Calculated properties

| Compound | Symmetry | Functional | Result |
|---|---|---|---|
| triclinic Hf3TiO8 | P-1 | Boltzmann equation in r2SCAN | relative coherence contribution to the lattice thermal conductivity at 300 K (BTE, r2SCAN) 14.07 %; max-to-min anisotropy ratio of the phonon thermal conductivity at 300 K from r²SCAN BTE calculations 1.21; lattice contribution to the thermal conductivity along the least conducting axis at 300 K, calculated by solving the BTE with the r²SCAN functional 4.16 W m⁻¹ K⁻¹; mean relative spectral width of the phonon modes at 300 K from Boltzmann transport theory at the r²SCAN level 2.28 %; orientation-averaged phonon thermal conductivity at 300 K from r²SCAN Boltzmann transport calculations 4.55 W m⁻¹ K⁻¹; mean phonon thermal conductivity κph at 300 K and 20 nm grain size calculated with the r2SCAN functional 2.6 W m⁻¹ K⁻¹ |
| Mn3OF5 | C2/m | Boltzmann equation in r2SCAN | relative coherence contribution to the lattice thermal conductivity at 300 K (BTE, r2SCAN) 16.23 %; mean relative spectral width of the phonon modes at 300 K from Boltzmann transport theory at the r²SCAN level 3.35 % |
| rhombohedral CdGaAsS | R3m | Boltzmann equation in r2SCAN | relative coherence contribution to the lattice thermal conductivity at 300 K (BTE, r2SCAN) 0.00 %; max-to-min anisotropy ratio of the phonon thermal conductivity at 300 K from r²SCAN BTE calculations 1.21; lattice contribution to the thermal conductivity along the least conducting axis at 300 K, calculated by solving the BTE with the r²SCAN functional 12.09 W m⁻¹ K⁻¹; mean relative spectral width of the phonon modes at 300 K from Boltzmann transport theory at the r²SCAN level 0.90 %; directionally averaged lattice contribution to the thermal conductivity at 300 K (DFT, r2SCAN) 13.77 W m⁻¹ K⁻¹ |
| zincblende beryllium sulfide | F-43m | Boltzmann equation in r2SCAN | relative coherence contribution to the lattice thermal conductivity at 300 K (BTE, r2SCAN) 0.50 %; max-to-min anisotropy ratio of the phonon thermal conductivity at 300 K from r²SCAN BTE calculations 1.00; lattice contribution to the thermal conductivity along the least conducting axis at 300 K, calculated by solving the BTE with the r²SCAN functional 149.93 W m⁻¹ K⁻¹; mean relative spectral width of the phonon modes at 300 K from Boltzmann transport theory at the r²SCAN level 0.31 %; orientation-averaged phonon thermal conductivity at 300 K from r²SCAN Boltzmann transport calculations 149.93 W m⁻¹ K⁻¹; mean phonon thermal conductivity κph at 300 K and 20 nm grain size calculated with the r2SCAN functional 21.38 W m⁻¹ K⁻¹ |
| orthorhombic Mg2ZnSe2S | Cmc2_1 | Boltzmann equation in r2SCAN | relative coherence contribution to the lattice thermal conductivity at 300 K (BTE, r2SCAN) 1.00 %; lattice thermal conductivity anisotropy κ_max/κ_min at 300 K (r2SCAN) 1.13; r2SCAN phonon thermal conductivity κph in the direction of poorest heat conduction at 300 K 9.80 W m⁻¹ K⁻¹; average frequency-normalised phonon broadening at 300 K at the r2SCAN level 1.1 %; orientation-averaged phonon thermal conductivity at 300 K from r²SCAN Boltzmann transport calculations 10.56 W m⁻¹ K⁻¹ |
| hexagonal BaAs | P-62m | Boltzmann equation in r2SCAN | relative coherence contribution to the lattice thermal conductivity at 300 K (BTE, r2SCAN) 5.76 %; max-to-min anisotropy ratio of the phonon thermal conductivity at 300 K from r²SCAN BTE calculations 1.06; lattice contribution to the thermal conductivity along the least conducting axis at 300 K, calculated by solving the BTE with the r²SCAN functional 2.10 W m⁻¹ K⁻¹; mean relative spectral width of the phonon modes at 300 K from Boltzmann transport theory at the r²SCAN level 1.71 %; directionally averaged lattice contribution to the thermal conductivity at 300 K (DFT, r2SCAN) 2.19 W m⁻¹ K⁻¹ |
| orthorhombic calcium hafnate | - | Boltzmann equation in r2SCAN | relative coherence contribution to the lattice thermal conductivity at 300 K (BTE, r2SCAN) 10.14 %; max-to-min anisotropy ratio of the phonon thermal conductivity at 300 K from r²SCAN BTE calculations 1.17; lattice contribution to the thermal conductivity along the least conducting axis at 300 K, calculated by solving the BTE with the r²SCAN functional 4.47 W m⁻¹ K⁻¹; average frequency-normalised phonon broadening at 300 K at the r2SCAN level 2.3 %; directionally averaged lattice contribution to the thermal conductivity at 300 K (DFT, r2SCAN) 4.91 W m⁻¹ K⁻¹ |
| monoclinic AgMgInS3 | Cm | Boltzmann equation in r2SCAN+rVV10 | relative coherence contribution to the lattice thermal conductivity at 300 K (BTE, r2SCAN) 6.15 %; max-to-min anisotropy ratio of the phonon thermal conductivity at 300 K from r²SCAN BTE calculations 2.11; lattice contribution to the thermal conductivity along the least conducting axis at 300 K, calculated by solving the BTE with the r²SCAN functional 1.15 W m⁻¹ K⁻¹; mean relative spectral width of the phonon modes at 300 K from Boltzmann transport theory at the r²SCAN level 3.57 %; orientation-averaged phonon thermal conductivity at 300 K from r²SCAN Boltzmann transport calculations 1.67 W m⁻¹ K⁻¹; orientationally averaged lattice contribution to the thermal conductivity for a crystallite size of 20 nm at 300 K (vdW-corrected r2SCAN) 0.864 W m⁻¹ K⁻¹ |
| orthorhombic Tl2SnO3 | Pnma | Boltzmann equation in r2SCAN | relative coherence contribution to the lattice thermal conductivity at 300 K (BTE, r2SCAN) 15.30 %; max-to-min anisotropy ratio of the phonon thermal conductivity at 300 K from r²SCAN BTE calculations 7.08; lattice contribution to the thermal conductivity along the least conducting axis at 300 K, calculated by solving the BTE with the r²SCAN functional 0.45 W m⁻¹ K⁻¹; average frequency-normalised phonon broadening at 300 K at the r2SCAN level 5.3 %; directionally averaged lattice contribution to the thermal conductivity at 300 K (DFT, r2SCAN) 1.47 W m⁻¹ K⁻¹ |
| rhombohedral CaTi(BO3)2 | R-3 | Boltzmann equation in r2SCAN | relative coherence contribution to the lattice thermal conductivity at 300 K (BTE, r2SCAN) 4.18 %; max-to-min anisotropy ratio of the phonon thermal conductivity at 300 K from r²SCAN BTE calculations 1.68; lattice contribution to the thermal conductivity along the least conducting axis at 300 K, calculated by solving the BTE with the r²SCAN functional 6.15 W m⁻¹ K⁻¹; mean relative spectral width of the phonon modes at 300 K from Boltzmann transport theory at the r²SCAN level 1.49 %; directionally averaged lattice contribution to the thermal conductivity at 300 K (DFT, r2SCAN) 8.94 W m⁻¹ K⁻¹ |
| AlS | P63/mmc | Boltzmann equation in r2SCAN+rVV10 | relative coherence contribution to the lattice thermal conductivity at 300 K (BTE, r2SCAN) 0.00 %; lattice thermal conductivity anisotropy κ_max/κ_min at 300 K (dispersion-corrected r2SCAN) 19.0; lattice contribution to the thermal conductivity along the least conducting axis at 300 K, calculated by solving the BTE with the r²SCAN functional 3.05 W m⁻¹ K⁻¹; mean relative phonon linewidth at 300 K (dispersion-corrected r2SCAN) 0.6 %; orientation-averaged phonon thermal conductivity at 300 K from r²SCAN Boltzmann transport calculations 39.62 W m⁻¹ K⁻¹ |
| GaGeO3 | P-31m | Boltzmann equation in r2SCAN | relative coherence contribution to the lattice thermal conductivity at 300 K (BTE, r2SCAN) 2.00 %; max-to-min anisotropy ratio of the phonon thermal conductivity at 300 K from r²SCAN BTE calculations 1.49; lattice contribution to the thermal conductivity along the least conducting axis at 300 K, calculated by solving the BTE with the r²SCAN functional 20.11 W m⁻¹ K⁻¹; mean relative spectral width of the phonon modes at 300 K from Boltzmann transport theory at the r²SCAN level 1.30 %; directionally averaged lattice contribution to the thermal conductivity at 300 K (DFT, r2SCAN) 26.74 W m⁻¹ K⁻¹ |
| orthorhombic SrV2O6 (strontium metavanadate) | Pnma | Boltzmann equation in r2SCAN | relative coherence contribution to the lattice thermal conductivity at 300 K (BTE, r2SCAN) 12.76 %; max-to-min anisotropy ratio of the phonon thermal conductivity at 300 K from r²SCAN BTE calculations 3.75; lattice contribution to the thermal conductivity along the least conducting axis at 300 K, calculated by solving the BTE with the r²SCAN functional 1.75 W m⁻¹ K⁻¹; average frequency-normalised phonon broadening at 300 K at the r2SCAN level 2.3 %; orientation-averaged phonon thermal conductivity at 300 K from r²SCAN Boltzmann transport calculations 3.54 W m⁻¹ K⁻¹ |
| tetragonal Ag2MgSiTe4 | I-42m | Boltzmann equation in r2SCAN+rVV10 | relative coherence contribution to the lattice thermal conductivity at 300 K (BTE, r2SCAN) 9.98 %; max-to-min anisotropy ratio of the phonon thermal conductivity at 300 K from r²SCAN BTE calculations 1.50; lattice contribution to the thermal conductivity along the least conducting axis at 300 K, calculated by solving the BTE with the r²SCAN functional 0.72 W m⁻¹ K⁻¹; mean relative spectral width of the phonon modes at 300 K from Boltzmann transport theory at the r²SCAN level 4.31 %; isotropically averaged lattice contribution to the thermal conductivity at 300 K (vdW-corrected r2SCAN) 0.966 W m⁻¹ K⁻¹ |
| orthorhombic In5As3S3 | Pmm2 | Boltzmann equation in r2SCAN | relative coherence contribution to the lattice thermal conductivity at 300 K (BTE, r2SCAN) 1.61 %; max-to-min anisotropy ratio of the phonon thermal conductivity at 300 K from r²SCAN BTE calculations 2.69; lattice contribution to the thermal conductivity along the least conducting axis at 300 K, calculated by solving the BTE with the r²SCAN functional 2.76 W m⁻¹ K⁻¹; mean relative spectral width of the phonon modes at 300 K from Boltzmann transport theory at the r²SCAN level 1.72 %; directionally averaged lattice contribution to the thermal conductivity at 300 K (DFT, r2SCAN) 5 W m⁻¹ K⁻¹ |
| CrOF | Pmmn | Boltzmann equation in r2SCAN+rVV10 | relative coherence contribution to the lattice thermal conductivity at 300 K (BTE, r2SCAN) 0.25 %; mean relative phonon linewidth at 300 K (dispersion-corrected r2SCAN) 0.6 % |
| zircon-type yttrium arsenate | I4_1/amd | Boltzmann equation in r2SCAN | relative coherence contribution to the lattice thermal conductivity at 300 K (BTE, r2SCAN) 3.34 %; max-to-min anisotropy ratio of the phonon thermal conductivity at 300 K from r²SCAN BTE calculations 1.62; lattice contribution to the thermal conductivity along the least conducting axis at 300 K, calculated by solving the BTE with the r²SCAN functional 11.07 W m⁻¹ K⁻¹; mean relative spectral width of the phonon modes at 300 K from Boltzmann transport theory at the r²SCAN level 1.23 %; directionally averaged lattice contribution to the thermal conductivity at 300 K (DFT, r2SCAN) 13.37 W m⁻¹ K⁻¹ |
| AgAlSiTe4 | I-4 | Boltzmann equation in r2SCAN+rVV10 | relative coherence contribution to the lattice thermal conductivity at 300 K (BTE, r2SCAN) 1.91 %; max-to-min anisotropy ratio of the phonon thermal conductivity at 300 K from r²SCAN BTE calculations 1.01; lattice contribution to the thermal conductivity along the least conducting axis at 300 K, calculated by solving the BTE with the r²SCAN functional 2.50 W m⁻¹ K⁻¹; mean relative spectral width of the phonon modes at 300 K from Boltzmann transport theory at the r²SCAN level 1.32 %; isotropically averaged lattice contribution to the thermal conductivity at 300 K (vdW-corrected r2SCAN) 2.52 W m⁻¹ K⁻¹ |
| cubic In4Sb3As | P-43m | Boltzmann equation in r2SCAN+rVV10 | relative coherence contribution to the lattice thermal conductivity at 300 K (BTE, r2SCAN) 1.00 %; mean relative spectral width of the phonon modes at 300 K from Boltzmann transport theory at the r²SCAN level 1.20 % |
| α-gallium germanium telluride | - | Boltzmann equation in r2SCAN+D4 | relative coherence contribution to the lattice thermal conductivity at 300 K (BTE, r2SCAN) 0.29 %; orientation-averaged phonon thermal conductivity at 300 K from r²SCAN Boltzmann transport calculations 14.28 W m⁻¹ K⁻¹; mean relative phonon linewidth at 300 K (dispersion-corrected r2SCAN) 0.5 %; lattice thermal conductivity along the least conductive direction at 300 K (dispersion-corrected r2SCAN) 1.699 W m⁻¹ K⁻¹; max-to-min anisotropy ratio of the phonon thermal conductivity at 300 K from r²SCAN BTE calculations 12.11 |
| Li2Ti4O9 | P-3c1 | Boltzmann equation in r2SCAN+rVV10 | relative coherence contribution to the lattice thermal conductivity at 300 K (BTE, r2SCAN) 17.02 %; lattice thermal conductivity anisotropy κ_max/κ_min at 300 K (dispersion-corrected r2SCAN) 1.1; lattice thermal conductivity along the least conductive direction at 300 K (dispersion-corrected r2SCAN) 4.35 W m⁻¹ K⁻¹; mean relative phonon linewidth at 300 K (dispersion-corrected r2SCAN) 3.2 %; orientation-averaged phonon thermal conductivity at 300 K from r²SCAN Boltzmann transport calculations 4.50 W m⁻¹ K⁻¹ |
| SrBiO3 | R3 | Boltzmann equation in r2SCAN | relative coherence contribution to the lattice thermal conductivity at 300 K (BTE, r2SCAN) 18.51 %; max-to-min anisotropy ratio of the phonon thermal conductivity at 300 K from r²SCAN BTE calculations 1.21; lattice contribution to the thermal conductivity along the least conducting axis at 300 K, calculated by solving the BTE with the r²SCAN functional 2.06 W m⁻¹ K⁻¹; mean relative spectral width of the phonon modes at 300 K from Boltzmann transport theory at the r²SCAN level 4.95 %; orientation-averaged phonon thermal conductivity at 300 K from r²SCAN Boltzmann transport calculations 2.35 W m⁻¹ K⁻¹ |
| monoclinic YAlSe3 | Pm | Boltzmann equation in r2SCAN | relative coherence contribution to the lattice thermal conductivity at 300 K (BTE, r2SCAN) 7.65 %; max-to-min anisotropy ratio of the phonon thermal conductivity at 300 K from r²SCAN BTE calculations 4.39; lattice contribution to the thermal conductivity along the least conducting axis at 300 K, calculated by solving the BTE with the r²SCAN functional 0.65 W m⁻¹ K⁻¹; mean relative spectral width of the phonon modes at 300 K from Boltzmann transport theory at the r²SCAN level 2.96 %; orientation-averaged phonon thermal conductivity at 300 K from r²SCAN Boltzmann transport calculations 1.54 W m⁻¹ K⁻¹; mean phonon thermal conductivity κph at 300 K and 20 nm grain size calculated with the r2SCAN functional 0.982 W m⁻¹ K⁻¹ |
| Rb3AlO3 | C2/m | Boltzmann equation in r2SCAN | relative coherence contribution to the lattice thermal conductivity at 300 K (BTE, r2SCAN) 25.00 %; lattice thermal conductivity anisotropy κ_max/κ_min at 300 K (r2SCAN) 1.69; r2SCAN phonon thermal conductivity κph in the direction of poorest heat conduction at 300 K 0.82 W m⁻¹ K⁻¹; average frequency-normalised phonon broadening at 300 K at the r2SCAN level 6.0 %; orientation-averaged phonon thermal conductivity at 300 K from r²SCAN Boltzmann transport calculations 1.04 W m⁻¹ K⁻¹ |